First-principles data

Ag7Hg4AlSn3MoTe8Se8 (P1, No. 1) / r2SCAN+rVV10 / density ρ 6.56 g/cm^3 / energy relative to competing phases 145 meV per atom / energy of cohesion 2.90 eV/atom / electronic density of states at the Fermi level N(EF) 0.04 per eV per atom
BiAs3O6 (P4332, No. 212) / r2SCAN+rVV10 / density ρ 5.44 g/cm^3 / energy relative to competing phases 29 meV per atom / energy of cohesion 4.20 eV/atom